Formula & Space group & Functional & Result \\
\hline
La$_{2}$Ir$_{4}$InSb$_{3}$ & P$\bar{4}$m2, #115 & r2SCAN & PDOS(E$_{F}$) of lanthanum 5d orbitals per eV per atom of La 0.74; PDOS(E$_{F}$) of lanthanum 4f orbitals per eV per atom of La 0.10; PDOS(E$_{F}$) of iridium 5d orbitals per eV per atom of Ir 0.61; PDOS(E$_{F}$) of indium 5s orbitals per eV per atom of In 0.058; PDOS(E$_{F}$) of indium 5p orbitals per eV per atom of In 0.48; PDOS(E$_{F}$) of antimony 5s orbitals per eV per atom of Sb 0.030 \\
La3In5 & Cmcm & r2SCAN & PDOS(E$_{F}$) of lanthanum 5d orbitals per eV per atom of La 0.90; PDOS(E$_{F}$) of lanthanum 4f orbitals per eV per atom of La 0.081; PDOS(E$_{F}$) of indium 5s orbitals per eV per atom of In 0.030; PDOS(E$_{F}$) of indium 5p orbitals per eV per atom of In 0.35 \\
ordered Mg$_{0.5}$Zn$_{1.5}$Ag & C2/m, #12 & r2SCAN & PDOS(E$_{F}$) of silver 4d orbitals per eV per atom of Ag 0.027; PDOS(E$_{F}$) of zinc 3d orbitals per eV per atom of Zn 0.004 \\
Mg$_{4}$Pd$_{5}$Cu & P4/mmm, #123 & r2SCAN & PDOS(E$_{F}$) of palladium 4d orbitals per eV per atom of Pd 0.15; PDOS(E$_{F}$) of copper 3d orbitals per eV per atom of Cu 0.10 \\
HfSiTe & P4/nmm & r2SCAN+rVV10 & PDOS(E$_{F}$) of hafnium 5d orbitals per eV per atom of Hf 0.35; PDOS(E$_{F}$) of silicon 3p orbitals per eV per atom of Si 0.13; PDOS(E$_{F}$) of tellurium 5s orbitals per eV per atom of Te 0.007; PDOS(E$_{F}$) of tellurium 5p orbitals per eV per atom of Te 0.091 \\
GdSn$_{2}$ & Cmcm, #63 & r2SCAN & PDOS(E$_{F}$) of gadolinium 5d orbitals per eV per atom of Gd 0.46; PDOS(E$_{F}$) of gadolinium 4f orbitals per eV per atom of Gd 0.030; PDOS(E$_{F}$) of tin 5s orbitals per eV per atom of Sn 0.033; PDOS(E$_{F}$) of tin 5p orbitals per eV per atom of Sn 0.28 \\
LaRuGa$_{3}$ & Pm$\bar{3}$m, #221 & r2SCAN & PDOS(E$_{F}$) of lanthanum 5d orbitals per eV per atom of La 0.48; PDOS(E$_{F}$) of lanthanum 4f orbitals per eV per atom of La 0.094; PDOS(E$_{F}$) of ruthenium 4d orbitals per eV per atom of Ru 0.34; PDOS(E$_{F}$) of gallium 4s orbitals per eV per atom of Ga 0.002; PDOS(E$_{F}$) of gallium 4p orbitals per eV per atom of Ga 0.095 \\
BaMgPd2Zn2 & P-3m1 & r2SCAN & PDOS(E$_{F}$) of barium 5d orbitals per eV per atom of Ba 0.76; PDOS(E$_{F}$) of palladium 4d orbitals per eV per atom of Pd 0.15; PDOS(E$_{F}$) of zinc 3d orbitals per eV per atom of Zn 0.006 \\
Mg$_{6}$Ir$_{5}$In & Cmmm, #65 & r2SCAN & PDOS(E$_{F}$) of iridium 5d orbitals per eV per atom of Ir 0.38; PDOS(E$_{F}$) of indium 5s orbitals per eV per atom of In 0.066; PDOS(E$_{F}$) of indium 5p orbitals per eV per atom of In 0.30 \\
Mg2CuAuSb2 & Pm & r2SCAN & PDOS(E$_{F}$) of copper 3d orbitals per eV per atom of Cu 0.035; PDOS(E$_{F}$) of gold 5d orbitals per eV per atom of Au 0.030; PDOS(E$_{F}$) of antimony 5s orbitals per eV per atom of Sb 0.016; PDOS(E$_{F}$) of antimony 5p orbitals per eV per atom of Sb 0.084 \\
Hg3UBr6 & Pnnm & r2SCAN+rVV10 & PDOS(E$_{F}$) of mercury 5d orbitals per eV per atom of Hg 0.006; PDOS(E$_{F}$) of uranium 6d orbitals per eV per atom of U 0.011; PDOS(E$_{F}$) of uranium 5f orbitals per eV per atom of U 0.089; PDOS(E$_{F}$) of bromine 4p orbitals per eV per atom of Br 0.011 \\
HfFeP & Pnma & r2SCAN & PDOS(E$_{F}$) of hafnium 5d orbitals per eV per atom of Hf 0.41; PDOS(E$_{F}$) of iron 3d orbitals per eV per atom of Fe 0.61; PDOS(E$_{F}$) of phosphorus 3p orbitals per eV per atom of P 0.071 \\
Mn$_{4}$FeCo$_{10}$Ga$_{5}$ & R$\bar{3}$m, #166 & r2SCAN & PDOS(E$_{F}$) of manganese 3d orbitals per eV per atom of Mn 0.47; PDOS(E$_{F}$) of iron 3d orbitals per eV per atom of Fe 0.21; PDOS(E$_{F}$) of cobalt 3d orbitals per eV per atom of Co 0.75; PDOS(E$_{F}$) of gallium 4s orbitals per eV per atom of Ga 0.024; PDOS(E$_{F}$) of gallium 4p orbitals per eV per atom of Ga 0.19 \\
BaSr$_{5}$Mg$_{6}$ & Cmmm, #65 & r2SCAN & PDOS(E$_{F}$) of barium 5d orbitals per eV per atom of Ba 1.25; PDOS(E$_{F}$) of strontium 4d orbitals per eV per atom of Sr 1.02 \\
Sr2Al7Sn & P-4m2 & r2SCAN & PDOS(E$_{F}$) of strontium 4d orbitals per eV per atom of Sr 0.18; PDOS(E$_{F}$) of aluminum 3p orbitals per eV per atom of Al 0.19; PDOS(E$_{F}$) of tin 5s orbitals per eV per atom of Sn 0.089; PDOS(E$_{F}$) of tin 5p orbitals per eV per atom of Sn 0.17 \\
LaRhIrSi$_{2}$ & I$\bar{4}$m2, #119 & r2SCAN & PDOS(E$_{F}$) of lanthanum 5d orbitals per eV per atom of La 0.60; PDOS(E$_{F}$) of lanthanum 4f orbitals per eV per atom of La 0.080; PDOS(E$_{F}$) of rhodium 4d orbitals per eV per atom of Rh 0.27; PDOS(E$_{F}$) of iridium 5d orbitals per eV per atom of Ir 0.27; PDOS(E$_{F}$) of silicon 3p orbitals per eV per atom of Si 0.20 \\